Within DFT-r2SCAN, Ni2RhSn (#12) is found to have a mean atoms-in-molecules (AIM) basin volume for Ni of 11.7 Å^3, a mean atoms-in-molecules (AIM) basin volume for Rh of 16.0 Å^3 and a mean atoms-in-molecules (AIM) basin volume for Sn of 14.9 Å^3.
Within r²SCAN+rVV10 shifted to the HSE06 gap, Na3GeSe3 (P21/c) is found to have a refractive index in the long-wavelength limit of 2.23, an electronic part of the relative permittivity (εel) of 4.99, a n at 589 nm of 2.39, an optical anisotropy Δn in the long-wavelength limit of 0.102, a Δn at 589 nm of 0.078 and a V-number of 9.0.